{"formula": "Hf2TaAlC3", "sg": "R3m", "case": "neutral Hf vacancy (site 2 of 2), 28-atom cell", "xc": "PBEsol", "density of states within about 0.4 eV of the Fermi energy [states/eV per atom]": 0.427}
{"formula": "Sr3Al2O6", "sg": "I4/mmm", "case": "P substituting for O (next to 2 Al), 1 in 24", "xc": "r2SCAN+D3(BJ)-ATM", "net spin magnetisation per cell [μ_B]": 1, "largest single-site spin moment (m_max) [μ_B]": 0.431}
{"formula": "LaCuO3", "sg": "Imma", "case": "Zn substituting for Cu, 1 in 8", "xc": "PBEsol", "density of states within about 0.4 eV of the Fermi energy [states/eV per atom]": 0.257}
{"formula": "ScIrGa", "sg": "P-62m", "xc": "PBEsol", "bulk modulus B0 [GPa]": 99}
{"formula": "NbWSi2C4", "sg": "P3m1", "case": "(11-20) surface, 7.8 Å film", "xc": "HSE06", "remark": "doubtful: it includes the strain energy of another functional's geometry", "surface energy γ [J/m2]": 1.90}
{"formula": "TiFeCuAl", "sg": "F-43m, no. 216", "xc": "PBEsol", "density of states within about 0.2 eV of the Fermi energy [states/eV per atom]": 0.784, "Fermi-surface average of vF [10⁵ m/s]": 3.233, "GH [GPa]": 68.45, "aggregate Young's modulus Y (VRH) [GPa]": 181.6, "C11 [GPa]": 224.4, "C12 [GPa]": 150.0}
{"formula": "TaZrS₄", "sg": "P2/m, no. 10", "xc": "rVV10", "density of states within about 0.4 eV of the Fermi energy [states/eV per atom]": 0.410}
{"formula": "Mn₃CdGe₂", "sg": "P6/mmm, no. 191", "xc": "HISS", "net magnetic moment μ [μB per atom]": 1.94}
{"formula": "Eu2PI", "sg": "R-3m", "experimental value": "a = 4.445, c = 23.126 Å (anti-NaFeO2 type)", "xc": "PBEsol", "unit-cell edge length a [Å]": 4.269, "lattice parameter c [Å]": 22.25, "density [g/cm³]": 6.552, "average nearest-neighbor distance [Å]": 2.990, "smallest interatomic separation [Å]": 2.883}
{"formula": "(0001) Co₃Ga₂Al₂ surface", "sg": "R-3m, no. 166", "case": "12.8 Å slab", "xc": "LDA", "electron work function [eV]": 5.01}
{"formula": "Cd₅S₂Se₃", "sg": "Imm2, no. 44", "xc": "r²SCAN", "mean atomic volume [Å^3/atom]": 27.5}
{"formula": "(010) Sc₄S₅Se surface", "sg": "C2/m, no. 12", "case": "7.4 Å slab", "xc": "PBEsol", "electron affinity [eV]": 4.59}